Q: What does HSE06 give for rhombohedral AgAl₄LaS₈ (space group R3m)?
A: The calculated smallest valence-to-conduction band gap at the same k-point is 2.527 eV and the directional harmonic mean hole mass ⟨1/m_h*⟩⁻¹ is 0.789 m₀.